InBiS2 in R-3m was studied in r2SCAN, where its density ρ equals 6.13 g/cm^3, its energy relative to competing phases equals 169 meV per atom, its energy of cohesion equals 3.05 eV atom⁻¹ and its DOS at the Fermi level equals 0.00 per eV per atom.
Within r2SCAN+rVV10, In2SrAsP in P21/m is found to have a density ρ of 5.27 g/cm^3, an energy relative to competing phases of 41 meV per atom and an energy of cohesion of 3.52 eV atom⁻¹.
InTlF6 in R-3 was studied in r2SCAN, where its density ρ equals 5.93 g/cm^3, its energy relative to competing phases equals 21 meV per atom and its energy of cohesion equals 3.60 eV atom⁻¹.
PdOsZrHfSb2 in R3m was studied in PBEsol, where its density ρ equals 10.78 g/cm^3 and its energy relative to competing phases equals 0 meV per atom.
Within r2SCAN, keatite (SiO2) in P43212 is found to have a density ρ of 2.44 g/cm^3, an energy relative to competing phases of 11 meV per atom and an energy of cohesion of 6.46 eV atom⁻¹. Measurements on SiO2 (hexagonal) find a density of 2.65 g/cm³ (298 K). Measurements on SiO2 (phase not stated) find a cohesive energy of 6.43 eV per atom (heats of formation).
V2PbO5 in Pmmn was studied in r2SCAN+U, where its density ρ equals 6.03 g/cm^3 and its energy relative to competing phases equals -5 meV per atom.
Ca2LiC12As in P-3m1 was studied in r2SCAN, where its density ρ equals 2.74 g/cm^3, its energy relative to competing phases equals 7 meV per atom, its energy of cohesion equals 6.52 eV atom⁻¹ and its DOS at the Fermi level equals 0.18 per eV per atom.
Within r2SCAN, HgCu in P213 is found to have a density ρ of 13.09 g/cm^3, an energy relative to competing phases of 214 meV per atom, an energy of cohesion of 1.97 eV atom⁻¹ and a DOS at the Fermi level of 0.29 per eV per atom.
Re2V2Ta in I4/mmm (spin-paired calculation) was studied in r2SCAN, where its density ρ equals 14.83 g/cm^3, its energy of cohesion equals 6.81 eV atom⁻¹ and its DOS at the Fermi level equals 0.31 per eV per atom.
Ag2SiO3 in Cmc21 was studied in r2SCAN, where its density ρ equals 6.02 g/cm^3 and its energy relative to competing phases equals 48 meV per atom. When Ag2SiO3 (orthorhombic, P212121) is measured, the density is 6070 kg/m³.
Within r2SCAN+rVV10, Ta4OsCs5OF29 in P1 is found to have a density ρ of 5.21 g/cm^3, an energy relative to competing phases of 8 meV per atom and an energy of cohesion of 5.15 eV atom⁻¹.
Within r2SCAN, FeMn4Ge3N8 in P-4 is found to have a density ρ of 5.44 g/cm^3, an energy relative to competing phases of 37 meV per atom, an energy of cohesion of 4.58 eV atom⁻¹ and a DOS at the Fermi level of 0.13 per eV per atom.